## alpha-GaN, Mn–N complex (Mn_Ga–Nᵢ), charge +1, spin 2, about Cs symmetry, nucleus: N with 1 N at 1.27 Å, 1 Mn at 1.83 Å and 1 Ga at 1.89 Å, part of the defect, 1.83 Å from the atom with the most spin
r2SCAN on HSE06 geometries results
remark: a state with opposed spins is lower; not HSE06's ground state; in a test radical the isotropic part was over 25% off the all-electron value
¹⁴N isotropic hyperfine coupling constant: 6.79 MHz
dipolar hyperfine coupling T of ¹⁴N (A∥ = A_iso + 2T): 5.56 MHz

## wurtzite AlN (P6₃mc, no. 186), Hf–vacancy complex (Hf_Al–v_N), charge 0, spin 1, about Cs symmetry, nucleus: N with 4 Al at 1.90 to 1.93 Å and 1 Hf at 2.90 Å, 2.9 Å from the atom with the most spin
PBEsol on HSE06 geometries results
¹⁴N isotropic hyperfine coupling constant: 9.52 MHz
dipolar hyperfine coupling T of ¹⁴N (A∥ = A_iso + 2T): 1.01 MHz
e²Qq/h (¹⁴N): 0.62 MHz
local spin population from Voronoi analysis: 0.059 electrons